wurtzite AlN, Ge_Al–Zn_Al center, spin-1/2 center with charge -1 and roughly C1 symmetry by HSE06 (remark: this charge is never the stable one) -> net spin on all the Al atoms 0.18 electrons, net spin on all the Ge atoms 0.28 electrons, net spin on all the N atoms 0.54 electrons, net spin on all the Zn atoms 0.00 electrons